Computed values

RhMnMoSi [F-43m]; DFT-r2SCAN; plasma frequency 2.61 eV; rms Fermi velocity 3.36 ×10⁵ m/s; resistivity times mean free path 25.8 ×10⁻¹⁶ Ω m²; spin polarisation of current 40 %
Sn2InMg2 [P4/mbm]; DFT-r2SCAN; plasma frequency 6.31 eV; rms Fermi velocity 10.9 ×10⁵ m/s; resistivity times mean free path 14.5 ×10⁻¹⁶ Ω m²; lowest plasma frequency 4.73 eV; highest plasma frequency 8.64 eV; resistivity times mean free path along best axis 8.73 ×10⁻¹⁶ Ω m²
Ca2CoIr [R3m]; r²SCAN+rVV10; plasma frequency 2.68 eV; rms Fermi velocity 4.09 ×10⁵ m/s; resistivity times mean free path 28.8 ×10⁻¹⁶ Ω m²; lowest plasma frequency 1.18 eV; highest plasma frequency 3.17 eV; resistivity times mean free path along best axis 20.6 ×10⁻¹⁶ Ω m²
Bi3Sb [R3m]; r²SCAN+rVV10; plasma frequency 1.31 eV; rms Fermi velocity 6.01 ×10⁵ m/s; resistivity times mean free path 183 ×10⁻¹⁶ Ω m²; lowest plasma frequency 1.28 eV; highest plasma frequency 1.37 eV; resistivity times mean free path along best axis 164 ×10⁻¹⁶ Ω m²
Mn2O2Se [I4/mmm]; DFT-r2SCAN; plasma frequency 6.01 eV; rms Fermi velocity 9.07 ×10⁵ m/s; resistivity times mean free path 13.4 ×10⁻¹⁶ Ω m²; lowest plasma frequency 0.34 eV; highest plasma frequency 7.35 eV; resistivity times mean free path along best axis 8.96 ×10⁻¹⁶ Ω m²
Ir3SrGe7 [R-3c]; DFT-r2SCAN; plasma frequency 2.39 eV; rms Fermi velocity 3.47 ×10⁵ m/s; resistivity times mean free path 34.0 ×10⁻¹⁶ Ω m²; lowest plasma frequency 1.93 eV; highest plasma frequency 2.59 eV; resistivity times mean free path along best axis 28.6 ×10⁻¹⁶ Ω m²
Au2Ag3Sc4 [P-3m1]; DFT-r2SCAN; plasma frequency 3.00 eV; rms Fermi velocity 3.01 ×10⁵ m/s; resistivity times mean free path 18.2 ×10⁻¹⁶ Ω m²; lowest plasma frequency 2.94 eV; highest plasma frequency 3.03 eV; resistivity times mean free path along best axis 15.9 ×10⁻¹⁶ Ω m²
SrAg2Zn4 [I4/mmm]; DFT-r2SCAN; plasma frequency 5.23 eV; rms Fermi velocity 8.10 ×10⁵ m/s; resistivity times mean free path 15.2 ×10⁻¹⁶ Ω m²; lowest plasma frequency 5.20 eV; highest plasma frequency 5.29 eV; resistivity times mean free path along best axis 15.1 ×10⁻¹⁶ Ω m²
Ru5CoNb2B2 [P4/mbm]; DFT-r2SCAN; plasma frequency 3.45 eV; rms Fermi velocity 3.45 ×10⁵ m/s; resistivity times mean free path 15.2 ×10⁻¹⁶ Ω m²; lowest plasma frequency 2.38 eV; highest plasma frequency 4.94 eV; resistivity times mean free path along best axis 8.00 ×10⁻¹⁶ Ω m²
GaRuCrTi [F-43m]; DFT-r2SCAN; plasma frequency 0.70 eV; rms Fermi velocity 2.58 ×10⁵ m/s; resistivity times mean free path 317 ×10⁻¹⁶ Ω m²; spin polarisation of current 54 %
Ni12EuB6 [R-3m]; DFT-r2SCAN; plasma frequency 2.72 eV; rms Fermi velocity 2.41 ×10⁵ m/s; resistivity times mean free path 17.5 ×10⁻¹⁶ Ω m²; lowest plasma frequency 2.60 eV; highest plasma frequency 2.93 eV; resistivity times mean free path along best axis 15.3 ×10⁻¹⁶ Ω m²
V2GaO4 [I41/amd]; r²SCAN+U; plasma frequency 1.75 eV; rms Fermi velocity 3.11 ×10⁵ m/s; resistivity times mean free path 50.6 ×10⁻¹⁶ Ω m²; lowest plasma frequency 0.06 eV; highest plasma frequency 2.15 eV; resistivity times mean free path along best axis 33.8 ×10⁻¹⁶ Ω m²